Calculations on kesterite copper zinc germanium sulfide (biaxial ε∥ = -3%, (110) plane) with HSE06 hybrid DFT yield a calculated smallest direct gap of 2.078 eV, an energy relative to the unstrained cell of 15.95 meV/atom and a mean in-plane stress, positive in tension of -4.585 GPa. Experiment gives unstrained Cu2ZnGeS4 (kesterite, I-4) a band gap of 1.85 eV (direct).